First-principles data

[DFT-r2SCAN] a-In–Ga–Zn–O with cation ratio In:Ga:Zn = 2:1:3, O atom (bonded to 2 In and 1 Ga; 3.93 Å from the defect) at interstitial H (charge -1; as a hydroxyl; nearest metals Zn at 2.3 Å, In at 2.5 Å, Zn at 2.6 Å, In at 2.8 Å and In at 2.8 Å) (remark: not checked against measurements; a learned potential made the glass; it may ionize in a larger cell; metals trap two of the electrons, and in HSE06 such forms are almost never as stable as charge +1; without the cell's charged background, about 0.2 eV higher per unit of positive charge; with the core hole its sign may differ): initial-state O 1s binding energy relative to the average for oxygen in the defect-free film = 0.02 eV, defect-induced initial-state shift in the O 1s binding energy of the same atom = -0.11 eV
[ωB97X-D3(BJ)] the reactant complex of the gas-phase abstraction CoH(PF3)4 + CH3 → Co(PF3)4 + CH4, doublet: Co–H separation for the bond that undergoes scission in the reaction = 1.48 Å, MBO of the Co–H bond that breaks in the reaction = 0.65, distance between the C and H atoms that become bonded in the reaction = 4.59 Å, Mayer bond order of the new C–H bond made by the reaction = 0.00
[ωB97M-V/SMD//B3LYP-D4] the aqueous cleavage of the Si-O bond of SiF3-OSiH3 (a cluster model of SiO2) by HF, 1 further explicit water, etchant at 1 mol/L, associative path (remark: this method missed its lab check): electronic energy of the entrance-channel complex relative to the separated-reactant asymptote = -21.6 kJ/mol, electronic energy of TS1 (Si–F bond formation and H transfer) relative to the separated reactants = -13.5 kJ/mol, E_el(INT1, adduct) − E_el(separated reactants) = -28.2 kJ/mol, second-step (H transfer) transition-state electronic energy relative to the reactants at infinite separation = 6.6 kJ/mol, E_elec(PC) rel. to isolated reactants = -30.7 kJ/mol
[optB88-vdW//rev-vdW-DF2] SiHI2 adsorbed on Si-terminated TaSi2(10-12) precovered with 3.9 N(CH3)2 per nm², 1.53 nm² cell (remark: the same calculation in rev-vdW-DF2 missed its lab check on clean surfaces; the layer rearranges into a higher form than its reference, and a lower one may exist; an adsorbed state may be short-lived): E_ads − E_ads(clean surface), positive if weaker = 1.06 eV
[transition-state theory on r2SCAN+rVV10] OSG (SiCOH) with a Si-CH2-Si to Si-O-Si ratio of 1:3 (Si32C16O48H32 cell), reaction Si-O + H2S → Si-SH + H-O of one molecule with one Si-O bond, a single typical 1.62 Å bond between the attacked Si (bound to 4 O) and the leaving O (bound to 2 Si, bond angle 136°) (remark: not checked against measurements; the glass is a bond-switching model; leaves out any barrier to the bond's final parting; no tunnelling or back reaction): log₁₀ A (pre-exponential factor A in s⁻¹, with zero-point correction, 900 °C) = 12.4
[HISS] diamond cubic Si, nearest-neighbor N(Si)–B(Si) pair, spin magnetic moments of 0 and 1 μB in charge states 0 and -1, respectively (remark: such barriers missed their lab check, and real ones can be far lower): classical electron trapping barrier from configuration-coordinate potential energy curves, defect charge 0 before capture = 0.07 eV, Marcus barrier height for electron trapping at the defect with charge 0 = 0.04 eV
[DFT-HSE06] bixbyite In2O3 [Ia-3], Ga on In's site next to interstitial F, charge 0, spin 1/2, on the In site with 6 O at a mean 2.18 Å, about C1 symmetry, nucleus: In with 1 F at 2.14 Å and 6 O at 2.15 to 2.27 Å, 2.24 Å from the atom with the most spin (remark: the isotropic part lacks core polarization): ¹¹⁵In isotropic hyperfine constant = -50.9 MHz, axial hyperfine parameter b for indium-115 (with A∥ = a + 2b) = -1.12 MHz
[ωB97M-V/C-PCM//B3LYP-D4] Ti–O bond cleavage in Ti(OH)3-OTi(OH)3 (a cluster model of TiO2) by HF2⁻ in aqueous solution, microsolvated with 1 extra explicit H₂O, c(etchant) = 1 mol L⁻¹, new group adds to the metal first (remark: this method missed its lab check; includes the metal's uptake of water; the metal may hold too few waters; with so few waters the separated reactants lie too high, so the etchant seems too reactive; forms with a further bridge, which can be much lower, were left out): ΔG(separated reactants → product complex) at 25 °C = -40.5 kJ/mol
[DFT-r2SCAN] Sb_Ta in a-Ta50C25N25, average over sites (remark: not checked against measurements; a learned potential made the glass; some hops differ from the host atom's; only 1 site gave a value; sites were chosen for an easy hop of the host's atom): E_b(solute–V_Ta), neighbouring pair, positive for attraction = 0.36 eV, vacancy-mechanism activation energy referenced to Ta self-diffusion, ΔE_m − E_b with E_b positive for attraction = -0.81 eV
[ωB97M-V//r2SCAN+rVV10] clean α-Al2O3(0001), ligand transfer O* + BF3 → O-BF2* + F*, which hands F to a top Al atom (originally bonded to 3 O), 1.37 nm² slab cell (remark: not checked against measurements): binding energy of the reactant on the surface before reaction (negative if bound) = -1.74 eV
[DLPNO-CCSD(T)/CBS//B3LYP-D4 plus ωB97M-V/SMD solvation] cleavage of the B–O bond in the borosilicate glass model cluster B(OH)2-OSi(OH)3 by aqueous HF, no additional explicit H2O molecules, 1 mol/L etchant, associative route (remark: this method missed its lab check): G(reactant complex) − G(separated reactants) at 25 °C = 10.9 kJ/mol, ΔG(INT1, adduct) at 25 °C relative to separated reactants = 80.3 kJ/mol, relative Gibbs energy of TS2 (hydrogen transfer, 25 °C, separated reactants as zero) = 92.1 kJ/mol, Gibbs free energy of the second intermediate (adduct) relative to the separated reactants at 25 °C = 9.2 kJ/mol, ΔG‡ for B-O cleavage with H transfer via TS3 measured from the separated reactants at 25 °C = 111.4 kJ/mol, ΔG(separated reactants → product complex) at 25 °C = -4.6 kJ/mol
[RPBE ΔSCF on r2SCAN+rVV10 geometries] bare Al(111), F atom (bonded to Al of the surface; one of 2 alike) of reacted NF3 (split into N (on Al) and 3 × F (on Al)), coverage 0.91 per nm² (remark: not checked against measurements; other products may be lower): ΔBE(F 1s) vs. F bonded to N in NF3(g) (adsorbate-free surface work function Φ added) = -6.35 eV